DFT results

Within PBEsol, the band of the O-H stretch of hydrogen-bonded OH bonded to Si (one mode per cell) at the reacting site before the step Zn-O-H* + Hf(NMe2)4 → Zn-O-Hf(NMe2)3* + HNMe2 (earlier: ZnMe2 binds at O-H and loses Me as CH4, then H2O replaces the grafted group's Me with OH, releasing CH4) on α-cristobalite SiO2(101) with 4.9 single silanols per nm² (1.6 nm² cell) (remark: not checked against measurements; rough, from few k-points) is found to have an IR intensity per cell summed over both in-plane directions of 2000 km/mol.